Calculated properties

r²SCAN molecular dynamics predicts that a lattice Al atom given an initial recoil energy in cubic aluminium antimonide (F-43m) (T = 0 K, N = 144 atoms, CN = 4 (Sb), PKA direction [0.27 -0.77 1], 48° off the PKA→Sb bond vector, impact parameter b = 1.1 Å to Al 4.2 Å ahead) has a max. PKA displacement (E_PKA = 6.91 eV) of 3.62 Å, a max. PKA displacement (E_PKA = 8.29 eV) of 5.63 Å, a max. PKA displacement (E_PKA = 9.09 eV) of 5.77 Å and a max. PKA displacement (E_PKA = 9.95 eV) of 5.87 Å.
r²SCAN molecular dynamics predicts that a lattice As atom given an initial recoil energy in GaInAs2 (CuAu-ordered zinc blende, struck atom bonded to 2 Ga and 2 In, 144-atom supercell at 0 K, kick along [-1 0.25 0.08], 41° off the nearest bond, aimed 1.6 Å wide of the Ga atom 1.9 Å ahead) has a max. PKA displacement (E_PKA = 6.91 eV) of 1.71 Å, a max. PKA displacement (E_PKA = 8.29 eV) of 2.16 Å, a max. PKA displacement (E_PKA = 9.95 eV) of 2.75 Å, a max. PKA displacement (E_PKA = 11.9 eV) of 3.09 Å, a max. PKA displacement (E_PKA = 14.3 eV) of 3.91 Å and a max. PKA displacement (E_PKA = 15.7 eV) of 4.38 Å.